RPBE gives Sc2Mg6N (space group P-3m1) (compare: mixture) a band gap in RPBE of 0.00 eV.